With HSE06, we obtain for BrHfN in P4/nmm, no. 129 a calculated band gap of 3.34 eV.
Calculations on Se3Y2 in P2_1/m, no. 11 with PET-OMAD-S (machine-learned potential) yield a lowest optical phonon at the zone centre (negative if imaginary) of 50.05 cm⁻¹.
Calculations on Cu2S2Se2SiZn in Fmm2, no. 42 (pressure: 2 GPa) with DD-PBE0 yield a calculated smallest direct gap of 1.886 eV.
With HSE06, we obtain for AlBa2O6Ru in Fm-3m, no. 225 (+3% shear deformation between [110] and [001]) (remark: not the ground state) a lowest optical phonon at the zone centre (negative if imaginary) of 135.2 cm⁻¹.